Computed values

| Formula | Symmetry | Method | Net magnetic moment [μB per atom] |
|---|---|---|---|
| Cs2Ag2SnTe4 | Ibam | r2SCAN+rVV10 | 0.00 |
| Rb2SeCl6 | Fm-3m, No. 225 | PBE | 0.00 |